{"formula": "hexagonal CaPd2Zn3", "sg": "P6/mmm, #191", "xc": "DFT (r2SCAN)", "ρ_calc [g/cm^3]": 7.19, "decomposition energy ΔEd (compound minus competing phases) [meV/atom]": -38, "cohesive energy Ec [eV per atom]": 3.05, "D(EF) [per eV per atom]": 0.39}
{"formula": "cubic Cs2NaFeF6", "sg": "Fm-3m, #225", "xc": "r²SCAN+U", "ρ_calc [g/cm^3]": 4.59, "decomposition energy ΔEd (compound minus competing phases) [meV/atom]": -36}